DFT results

NiSi [Pnma], P migration by the interstitial mechanism, at rest P takes a site of Si and pushes that atom out, at the highest saddle for diffusion within the (001) plane, P next to 4 Ni and 2 Si, host Ni displaced off the lattice sites by DFT-r2SCAN → shortest P-Ni interatomic distance 2.01 angstrom, shortest P-Si interatomic distance 2.16 angstrom, distance from P to the nearest ideal Ni lattice site (vacant) 0.94 angstrom